formula	case	theory	remark	result
stepped Si(001)-2x1:H surface, SB steps, rebonded edge structure	reaction GeH4(g) + H* → GeH3* + H2(g) (exchange with a surface group; the molecule's Ge atom gives one of its own H atoms to the leaving group, and takes the surface's) at a surface Si atom that is rebonded to a step, 4.73 nm² surface cell	HSE06-D3(BJ)//r2SCAN+rVV10	not checked against measurements	adsorption energy before reaction (negative if bound) -0.29 eV; energy of the separated products relative to the separated reactants -0.40 eV; E_rxn with the gaseous product still adsorbed, relative to the separated reactants -0.40 eV; ΔE_des of the gaseous product 0.00 eV
α-cristobalite SiO₂(101) slab bearing 4.9 NH₂ groups per square nanometer of surface	reaction N-H* + Sn(NMe2)4 → N-Sn(NMe2)3* + HNMe2 (first ligand exchange), 1.63 nm² surface cell	RPBE//r2SCAN+rVV10	not checked against measurements; the surface is metastable, as it has a lower form	adsorption energy before reaction (negative if bound) 0.40 eV; energy of the separated products relative to the separated reactants 0.33 eV; reaction energy for the lowest-energy site found, between separated reactants and separated products 0.17 eV; E_rxn with the gaseous product still adsorbed, relative to the separated reactants 1.32 eV; ΔE_des of the gaseous product -0.99 eV